DFT results

PtTl in P6₃/mmc was studied in r²SCAN+rVV10, where its magnetic moment equals 0.0 μB/atom.
Within HSE06+D3, InSbTe3 in R3m is found to have a magnetic moment of 0.0 μB/atom.
B₂Rh₅Sc₃ in P4/mbm was studied in r²SCAN+rVV10, where its magnetic moment equals 0.0 μB/atom.
Within DFT (r2SCAN), GeHfTa in I4/mmm is found to have a magnetic moment of 0.0 μB/atom.
AlCdSbTe in Pmn2₁ was studied in r²SCAN+rVV10, where its magnetic moment equals 0.0 μB/atom.
AlCuPd₃ in Cmcm was studied in DFT (r2SCAN), where its magnetic moment equals 0.0 μB/atom.
Within r²SCAN+rVV10, Al₈CaCu₄ in I4/mmm is found to have a magnetic moment of 0.0 μB/atom.
GaPSr in Pnma was studied in hybrid DFT (HSE06), where its magnetic moment equals 0.0 μB/atom.
Within OFR2, MoTi₂ in I4/mmm is found to have a magnetic moment of 0.0 μB/atom.
AcAg in Pm-3m was studied in DFT (r2SCAN), where its magnetic moment equals 0.0 μB/atom.
Within r²SCAN+rVV10, Cs2KBi2Br9 in P-3m1 is found to have a magnetic moment of 0.0 μB/atom.
Within r²SCAN+rVV10, Li₃S₂₇Sb₁₇ in P1 is found to have a magnetic moment of 0.0 μB/atom.